Computed values

LiCrCoIO₆ (space group #146) by vdW-DF-cx -> largest spin moment on one atom 2.466 μB
Ta₄Mo, slab model of the (100) surface, slab thickness ca. 11 Å, Miller indices {210} in the underlying cubic lattice, Nb substitution at the outermost Ta positions by r²SCAN -> density of states within about 0.2 eV of the Fermi level 0.971 states/eV per atom
Ta₄AlGe (space group #97) by r²SCAN -> formation energy -0.31 eV/atom
Fr₂NiF₆ (space group #225), neutral fluorine self-interstitial (Fᵢ), 36-atom supercell by HSE06 (remark: doubtful) -> theoretical widest gap near the Fermi level 2.220 eV
SnGeSi4 (space group I-4m2), (100) surface, 4.0 Å film, hydrogen-capped by r²SCAN -> surface energy relative to the bulk and H2 molecules 0.198 J/m²
Sc2AuAl3 (space group R-3m), Pd substituting for Au, 1 in 8 by PBEsol -> substitution energy -0.48 eV
ZrTa₂C₃(010) surface (space group #15), t_film = 14.3 Å by r²SCAN -> mean distance to the nearest neighbour 2.188 Å, distance between the film's outermost nuclei 12.79 Å, shortest distance between two atoms 2.074 Å
kullerudite (NiSe₂), (001) facet, t_film = 3.6 Å by PET-OMat-S (machine-learned potential) -> surface energy 0.37 J/m2
TiGeO4, (100) film, about 9 Å thick (on the ordered crystal's own axes) by HSE06 -> electron affinity 3.91 eV
MoCr₄Pt (space group #216) by r²SCAN -> density of states within about 0.4 eV of the Fermi level 0.907 states/eV per atom
Nb₄InTe₄Se₄ (space group #216), neutral vacant niobium site (Va_Nb), 52-atom supercell by r²SCAN (remark: doubtful: the cells may differ in a second way, such as a distortion that only some of them made, so their differences needn't come from the stated change) -> density of states within about 0.4 eV of the Fermi level 0.483 states/eV per atom
Cu2C3S3 (space group P-1), Bi substituting for Cu (site 1 of 3), 12.5% Bi by PBEsol -> density of states within about 0.4 eV of the Fermi level 0.162 states/eV per atom